Calculated properties

## (111) face of bare gold, ordered monolayer of the carboxylic acid C19H38O2 (R-COOH → RCOO* + ½ H2, R = octadecyl), 3.92 molecules per nm², 2 per cell
optB88-vdW on rev-vdW-DF2 geometries results
remark: not checked against measurements; without the herringbone reconstruction
grafting energy per molecule from the vapour onto the ungrafted surface (favourable when negative): -1.86 eV

## amorphous In-Ga-Zn-O (In:Ga:Zn = 3:1:2), O atom (bonded to 3 In at 2.12 to 2.23 Å), defect-free, quenched sample 7
r2SCAN meta-GGA results
remark: such values missed their lab check; a learned potential made the glass
nuclear quadrupole coupling constant C_Q of ¹⁷O: 2.16 MHz
asymmetry parameter of the nuclear quadrupole interaction: 0.64

## Al$_{2}$Cu in I4/mcm, H bound to the Al vacancy
RPBE on rescaled r2SCAN geometries results
remark: not checked against measurements
log₁₀ c$_{v}$ for 50% H trapping at 100 °C (c$_{v}$ in vacancies per host atom): -2.9
log₁₀ c$_{v}$ for 50% H trapping at 400 °C (c$_{v}$ in vacancies per host atom): -1.6
log₁₀ c$_{v}$ for 50% H trapping at 800 °C (c$_{v}$ in vacancies per host atom): -1.0

## gaseous AlOCl, name: chlorooxoaluminium
ωB97M-V without VV10//ωB97X-D3(BJ) results
dipole moment: 4.25 D

## subsurface O interstitial at the Si-terminated (112) surface of tetragonal WSi$_{2}$, the most weakly bound atom of an adsorbed layer of 9.7 O atoms/nm² (8 per cell), with the others left on the surface, most stable site up to 2.15 Å deep
rev-vdW-DF2 results
remark: the layer reconstructs the surface, and other reconstructions may be lower; metastable, as a structure with another adatom moved lies lower
z(O) − z(top atoms of clean surface): -0.40 Å
r(O–nearest Si): 1.78 Å
r(O–nearest W): 2.19 Å
distance between O and its nearest O neighbour in the adsorbed layer: 2.56 Å
O Bader charge: -1.58 e

## monoclinic Ga$_{2}$O$_{3}$, phosphorus atom occupying an oxygen lattice site (P$_{\mathrm{O}}$), charge +2, spin 1/2, on the O site with 3 Ga at a mean 1.91 Å, about C1 symmetry, nucleus: Ga with 3 O at 1.80 to 1.85 Å and 1 P at 2.24 Å, 2.24 Å from the atom with the most spin
PBEsol on HSE06 geometries results
remark: this charge is never the stable one; the isotropic part lacks core polarization
A$_{iso}$(⁶⁹Ga): -31.5 MHz
⁶⁹Ga anisotropic hyperfine parameter b (A∥ = a + 2b): 2.71 MHz

## RuLa$_{3}$I$_{3}$ in P2$_{1}$/m, r2SCAN structure, axes b < a < c
r2SCAN + spin-orbit coupling results
remark: without dispersion, so weakly bound layers or chains may lie too far apart; its Fermi surface is small, so slight doping could change this greatly; it has a gap, or nearly one, in some functional, so may be no metal
⟨v$_{F}$⟩: 2.85 ×10⁵ m/s

## wurtzite Al0.75Sc0.25N with Zr on 6.25% of the cation sites and compensating vacancies on 2.08% of the cation sites, (0001) film at +3% biaxial strain, one quasi-random Al32Sc12Zr3N48 cell
DFT (PBEsol) results
remark: the same calculation in r2SCAN+rVV10 missed its lab check
in-plane optical dielectric constant (perpendicular to c): 5.58
ε$_{∞}$,∥: 6.08

## PhSH adsorbed on Si(100)-(2×1), with one Cl on each dimer atom, coverage 0.85 per nm², intact
r2SCAN+rVV10 results
E$_{def}$(surface): 0.00 eV
adsorbate preparation energy: 0.00 eV
adsorbate-surface interaction energy relative to the deformed fragments: -0.38 eV
E$_{ads}$,nl (nonlocal dispersion part of the adsorption energy): -0.26 eV

## AlN, gallium atom occupying an aluminum lattice site (Ga$_{\mathrm{Al}}$), neutral, 1e20 defects/cm³, averaged over directions
HSE06 (partly with r2SCAN force constants) + T-matrix and Boltzmann transport results
remark: the same calculation in r2SCAN missed its lab check
lattice thermal conductivity at 300 K with defect scattering from the mass difference only: 192 W/(m K)
LTC at 300 K with the defect modelled solely by changes in interatomic force constants: 329 W/(m K)

## amorphous In-Zn oxide (In:Zn = 1:1), O atom (bonded to 1 In and 2 Zn; 3.68 Å from the defect) at interstitial H (charge -1; as a hydroxyl; nearest metals Zn at 2.5 Å, In at 2.6 Å, In at 2.7 Å, Zn at 2.8 Å and In at 2.8 Å)
r2SCAN meta-GGA results
remark: such values missed their lab check; a learned potential made the glass; it may ionize in a larger cell; metals trap two of the electrons, and in HSE06 such forms are almost never as stable as charge +1; includes a lasting rearrangement of the glass
nuclear quadrupole coupling constant C_Q of ¹⁷O: 4.12 MHz
asymmetry parameter of the nuclear quadrupole interaction: 0.60

## Rh/InP(110) (single adatom, bare surface)
transition-state theory on PBEsol with r2SCAN+rVV10's prefactor results
remark: the same calculation in r2SCAN+rVV10 missed its lab check on barriers; it lies within the top layers, so is no ordinary adatom
k$_{hop}$,2 per path, second-easiest direction (T = 25 °C): 4.8e-19 s⁻¹
k$_{hop}$,2 per path, second-easiest direction (T = 100 °C): 6.8e-13 s⁻¹
k$_{hop}$,2 per path, second-easiest direction (T = 250 °C): 7.1e-06 s⁻¹
k$_{hop}$,2 per path, second-easiest direction (T = 400 °C): 0.055 s⁻¹

## GeCl$_{2}$ + SiH$_{3}$ → GeCl + SiH$_{3}$Cl TS (abstraction, gas phase), doublet path
ωB97X-D3(BJ) results
imaginary frequency magnitude: 203 1/cm
d(Ge–Si) of the additional bond between the reactants: 2.64 Å
order of the additional germanium-silicon bond between the two reacting species from Mayer analysis: 0.55
net Hirshfeld charge on the first reactant moiety: -0.06 e
sum of atomic spin populations over the first reactant: 0.69

## alpha-Al2O3 in R-3c, N on O's site next to a vacancy of Al, charge +4, C1 symmetry, local vibrational mode: the 2nd highest of 3, mainly a stretch of O-N
PBEsol at r2SCAN's lattice results
remark: its lab check passed, but had no case like this
harmonic wavenumber: 1180 1/cm

## the gas-phase dissociation Mo(O)Me → MoO + CH3
B2GP-PLYP-D3(BJ)//ωB97X-D3(BJ) results
remark: not checked against measurements
energy required to break the bond at T = 0 K: 2.88 eV

## gas-phase reaction GaMe2(GeH3) → GaMe2 + GeH3
a collision-limit estimate on CCSD(T)//PBE0-D3(BJ) results
remark: not checked against measurements
log10(k∞,max/s⁻¹) at 200 °C: -14.9
log10(k∞,max/s⁻¹) at 300 °C: -9.4
log10(k∞,max/s⁻¹) at 400 °C: -5.5